Simulation summary

HSE06 (relaxed in HSE06) run on O interstitial defect in amorphous InGaZnO4, cooling rate = 3 K/ps, at a site where it rests at charge 0 as a peroxide ion, with O bonded to Ga at 1.89 Å, In at 2.19 Å, and O bonded to Zn at 1.96 Å, In at 2.25 Å, Ga at 2.33 Å (remark: a learned potential made the glass; not checked against measurements, and a related check on crystals missed; the RPA puts such levels lower in energy; one site in one model) finished: trap depth E_c − E_t (−2/0) = 1.21 eV
transition-state theory on optB88-vdW//r2SCAN+rVV10 run on bare Mo(110) slab, reaction Ru(PhEt)(Et-chd) → C16H21Ru* + H* (by C-H scission; Ru(PhEt)(Et-chd) = (1-ethyl-1,4-cyclohexadiene)(ethylbenzene)ruthenium), 1.12 nm² surface unit cell, gas-phase pressure of 10 Pa (remark: r2SCAN+rVV10 missed its lab check on sticking probabilities; crowded by its periodic images) finished: lg(k_rev/s⁻¹), T = 250 °C = 6.3, log10 of the reaction probability at 250 °C = 0.0